Relaxed structures from a DFT study of the aqueous oxidation of the Si-H bond of Si(SiH3)2F-H (a cluster model of silicon) by peracetic acid with HF; 3 further explicit waters, its parts already together, multistep oxidation

They can include metastable forms and fragments. Learned potentials proposed many of the starting structures.

The reactants' complex (2 C, 2 F, 18 H, 6 O and 3 Si atoms, singlet), relaxed in B3LYP-D4 in a continuum of water:
31
pbc="F F F"
F -2.599 -2.875 1.618
Si -1.699 -1.587 1.071
Si -2.863 0.324 1.804
Si 0.445 -1.91 1.984
H -1.743 -1.762 -0.402
O -0.222 0.291 -0.088
O 0.135 1.451 0.664
C 1.462 1.708 0.63
C 1.796 2.844 1.544
O 2.252 1.073 -0.038
F 0.674 0.87 -3.867
O -1.349 1.326 -2.152
O 1.966 -0.42 -2.343
O 0.717 -2.793 -2.046
H -3.144 1.245 0.674
H -2.079 1.055 2.832
H -4.157 -0.087 2.414
H 0.993 -0.637 2.514
H 1.381 -2.446 0.961
H 0.371 -2.887 3.104
H -0.236 -2.658 -1.926
H 0.904 3.413 1.833
H 2.531 3.494 1.049
H 2.261 2.419 2.448
H 1.258 0.292 -3.194
H -0.693 0.695 -0.905
H -0.7 1.188 -2.881
H 1.504 -1.289 -2.195
H 1.971 0.046 -1.474
H -2.144 0.836 -2.412
H 1.006 -3.219 -1.223

The products' complex (2 C, 2 F, 18 H, 6 O and 3 Si atoms, singlet), relaxed in B3LYP-D4 in a continuum of water:
31
pbc="F F F"
F 2.59 2.781 0.504
Si 1.606 1.484 0.267
Si 1.868 0.934 -2.007
Si 2.279 -0.102 1.892
H -0.414 1.882 1.367
O 0.065 2.006 0.485
O -0.353 -1.754 0.608
C -0.388 -2.153 -0.644
C 0.806 -2.959 -1.056
O -1.319 -1.897 -1.415
F -2.371 -0.548 1.569
O -1.974 2.168 -1.303
O -3.052 -0.082 -0.716
O -1.314 1.578 2.65
H 3.243 0.428 -2.251
H 0.89 -0.109 -2.401
H 1.644 2.147 -2.838
H 2.689 -1.371 1.242
H 1.194 -0.367 2.869
H 3.452 0.45 2.622
H -1.184 2.177 -0.706
H 0.797 -3.139 -2.137
H 0.786 -3.92 -0.519
H 1.728 -2.438 -0.759
H -1.186 -1.27 0.934
H -2.648 0.826 -0.99
H -1.617 2.185 -2.205
H -2.864 -0.201 0.309
H -2.442 -0.791 -1.105
H -0.763 1.313 3.403
H -1.747 0.742 2.331

An intermediate (2 C, 2 F, 18 H, 6 O and 3 Si atoms, singlet), relaxed in B3LYP-D4 in a continuum of water:
31
pbc="F F F"
F -1.605 -2.79 1.756
Si -0.777 -1.458 0.993
Si -2.413 0.115 1.627
Si 1.128 -1.781 2.336
H -0.839 -2.062 -0.366
O 0.186 -0.072 -0.084
O 0.523 1.066 0.722
C 1.746 1.549 0.463
C 2.073 2.701 1.361
O 2.486 1.093 -0.392
F 0.726 -0.231 -3.862
O -0.941 0.776 -2.144
O 2.3 -0.896 -2.206
O -3.255 -0.357 -2.178
H -2.479 1.306 0.738
H -2.165 0.61 3.012
H -3.766 -0.511 1.637
H 1.632 -3.174 2.168
H 0.776 -1.629 3.777
H 2.265 -0.864 2.056
H -3.218 -1.202 -1.7
H 1.214 3.003 1.973
H 2.417 3.543 0.743
H 2.904 2.395 2.016
H 1.435 -0.544 -3.138
H -0.47 0.447 -1.257
H -0.387 0.422 -2.896
H 2.012 -1.733 -1.806
H 2.269 -0.222 -1.475
H -1.861 0.33 -2.177
H -3.914 0.171 -1.698

The products' complex (2 C, 2 F, 18 H, 6 O and 3 Si atoms, singlet), relaxed in B3LYP-D4 in a continuum of water:
31
pbc="F F F"
F -3.061 -1.542 2.194
Si -2.41 -0.925 0.82
Si -1.233 1.02 1.449
Si -4.165 -0.638 -0.721
H -0.531 -2.254 0.681
O -1.393 -2.058 0.194
O 2.026 -0.341 -0.046
C 2.545 0.64 0.498
C 3.141 0.587 1.872
O 2.596 1.821 -0.069
F -0.755 0.924 -2.935
O 0.15 -1.032 -1.903
O 0.91 -2.392 1.408
O 1.641 2.142 -2.463
H -0.67 1.66 0.234
H -0.124 0.68 2.378
H -2.15 1.98 2.119
H -5.147 0.342 -0.189
H -4.851 -1.935 -0.962
H -3.617 -0.127 -2.003
H 0.738 1.806 -2.656
H 2.425 1.05 2.571
H 4.072 1.168 1.912
H 3.314 -0.452 2.177
H 1.346 -3.239 1.226
H 0.874 -0.708 -1.312
H -0.407 0.054 -2.48
H 1.444 -1.714 0.931
H 1.607 3.095 -2.642
H -0.485 -1.468 -1.291
H 2.169 1.856 -0.994

An intermediate (2 C, 2 F, 18 H, 6 O and 3 Si atoms, singlet), relaxed in B3LYP-D4 in a continuum of water:
31
pbc="F F F"
F 0.115 -1.579 0.808
Si 1.103 -0.129 0.99
Si 2.138 -0.773 2.996
Si 2.275 -0.381 -1.027
H -0.081 0.758 1.059
O -3.562 -0.914 -0.408
O -2.565 0.046 -0.774
C -1.667 -0.399 -1.683
C -1.747 -1.807 -2.163
O -0.842 0.426 -2.041
F 2.168 1.511 1.198
O 1.409 3.509 0
O -2.386 -1.807 1.753
O -0.754 2.995 -1.118
H 3.619 -0.783 2.838
H 1.823 0.186 4.093
H 1.732 -2.129 3.46
H 2.238 0.862 -1.844
H 3.711 -0.652 -0.727
H 1.786 -1.505 -1.871
H -3.172 -1.289 0.451
H -1.681 -2.499 -1.311
H -2.718 -1.979 -2.652
H -0.927 -1.987 -2.867
H 2.062 3.732 -0.688
H 0.487 3.274 -0.482
H 1.752 2.667 0.506
H -1.443 -1.784 1.468
H -2.575 -2.74 1.94
H -1.484 3.119 -0.491
H -0.814 2.051 -1.412
